Simulation summary

Crystal  Space group  System  Theory  Remark  Result
N_O defect in a-In-Zn-O (In/Zn = 5/1)  -  mean value over the sites  HISS  a learned potential made the glass; not checked against measurements, and a related check on crystals missed  transition level below conduction band (+1/-1) 0.50 eV; transition level above valence band (+1/-1) 2.28 eV
w-Al0.67Sc0.33N:(Be,O) with Be substituting 4.17% of cations and O substituting 4.17% of anions  -  zero pressure, one Al30Sc16Be2N46O2 SQS  r2SCAN meta-GGA  -  longitudinal sound speed along c at open circuit 8.83 km/s
polar Pca2₁ HfO2 containing Zn on 9.38% of cation sites together with compensating O-site vacancies on 4.69% of O sites  -  zero pressure, one Hf29Zn3O61 SQS  r2SCAN+rVV10  not checked against measurements  lattice constant a 5.187 Å; lattice constant b 5.017 Å; lattice constant c 5.050 Å
hydroxylated m-ZrO2(-111) with 4.5 bridging OH/nm²  -  reaction O-H* + Ru(tmm)(CO)3 → O-Ru(CO)3(tmm·H)* (Ru(tmm)(CO)3 = tricarbonyl(trimethylenemethane)ruthenium) at a full inhibitor layer of butanethiol (bound by BuSH + OH* → C4H9S* + H2O; 3.0 per nm²), less one molecule per cell,, surface cell area 1.33 nm²  rev-vdW-DF2//r2SCAN+rVV10  not checked against measurements; an unconfirmed saddle  transition-state energy (relative to the separated reactants) 0.68 eV; activation barrier (from the adsorbed state) 1.50 eV; shift of the transition-state energy by the inhibitor (inhibited less uninhibited surface, each at its best site) 0.29 eV
second transition state in the aqueous cleavage of the Si-C bond of Si(CH2SiH3)F2-CH2SiH3 (a cluster model of SiC or SiCO) by HF2⁻  -  3 further explicit waters, etchant at 1 mol/L, associative path; at this point: Si-C breaks and H transfer  ωB97M-V/SMD//B3LYP-D4  -  Si-C Wiberg bond order (bond to the leaving group) 0.49; intrinsic atomic orbital charge on the central Si 1.86 e; intrinsic atomic orbital charge on the leaving C -1.07 e
gaseous SiHCl2I  -  name: dichloroiodosilane  B2GP-PLYP-D3(BJ)//ωB97X-D3(BJ)  -  vertical ionization energy 10.05 eV; adiabatic ionization energy 9.70 eV
a-MoO3 surface (4.1 OH nm⁻²) representing the native oxide of molybdenum  -  reaction [C2H3O2]* + Hf(NMe2)4 → NMe2* + [C2H3O2]Hf(NMe2)3* (Hf(NMe2)4 = tetrakis(dimethylamido)hafnium) at a full inhibitor layer of acetic acid (bound by AcOH + OH* → C2H3O2* + H2O; 4.1 per nm²), less one molecule per cell,, supercell area 1.46 nm², p_gas = 10 Pa  transition-state theory on optB88-vdW//r2SCAN+rVV10  not checked against measurements; a structure isn't fully relaxed; from a constrained structure, not a true saddle; its electronic state is in doubt; one patch of a glass that a learned potential made; the product can fall back, so it assumes a further step that takes 1 s; the reference layer relaxed to a lower form; with estimated vibrations  log10 of the net rate per site in s⁻¹, ignoring competing reactions (150 °C) 3.0; log10 of the net rate per site in s⁻¹, ignoring competing reactions (250 °C) 2.0; log10 of the net rate per site in s⁻¹, ignoring competing reactions (350 °C) -0.9
inward diffusion of H at the Si-terminated NiSi2(111) surface  -  the most weakly bound atom of an adsorbed layer of 9.8 H atoms/nm² (5 per cell), with the others left on the surface, from its most stable site on the surface to that up to 2.58 Å deep, no tunneling  r2SCAN+rVV10 + harmonic transition-state theory on rescaled rev-vdW-DF2 geometries and vibrations  not checked against measurements  log10 of the rate constant in s⁻¹ (200 °C) -3.0; log10 of the rate constant in s⁻¹ (300 °C) -0.2; log10 of the rate constant in s⁻¹ (400 °C) 1.8
sinoite (Si2N2O)  -  interstitial H atom, total magnetization (μB): 0 for q = +1, 1 for q = 0  HSE06 hybrid DFT  one charge is never the lowest (negative U)  mass-weighted displacement ΔQ between the charge states (+1/0) 2.06 amu^½ Å; largest displacement of an atom between the charge states (+1/0) 1.32 Å
4H-SiC  P63mc  vacancy of Si next to interstitial O, 4H polytype, charge -1, spin 1/2, on the hexagonal site of Si, about Cs symmetry, nucleus: Si with 4 C at 1.87 to 1.90 Å, 4.56 Å from the atom with the most spin, mean of 2 alike  HSE06 hybrid DFT  the isotropic part lacks core polarization  principal ²⁹Si hyperfine value (smallest in size) -9.57 MHz; principal ²⁹Si hyperfine value (middle in size) -9.69 MHz; principal ²⁹Si hyperfine value (largest in size) -13.5 MHz
CoSi2  Fm-3m  free-standing 0.61 nm thick (111) film, 6 atomic layers, both faces Si-terminated and cut 0.77 Å above the next Co layer, 300 K, current along [1-21]  r2SCAN meta-GGA  not checked against measurements  ballistic conductance per width (Fermi level shifted by -0.2 eV) 9.82 G₀/nm; ballistic conductance per width (Fermi level shifted by -0.1 eV) 9.06 G₀/nm; ballistic conductance per width (Fermi level shifted by +0.1 eV) 7.27 G₀/nm; ballistic conductance per width (Fermi level shifted by +0.2 eV) 6.30 G₀/nm
Al impurity in a Σ5(001) twist boundary of FCC Ir  -  substitutional (Ir replaced), solute loading 1.35 atoms per nm²  PBEsol + spin-orbit coupling + Landauer transport  the same calculation in r2SCAN missed its lab check on pure metals' clean boundaries; may not be converged  specific resistance added to the clean boundary's 0.045 fΩ m²; specific resistance 0.657 fΩ m²; mean electron reflection probability 55.8 %; Landauer conductance per area 0.8495 ×10¹⁵ S/m²